DFT results

According to r2SCAN, Li2PtH6 (space group Fm-3m) has a static dielectric constant of 12.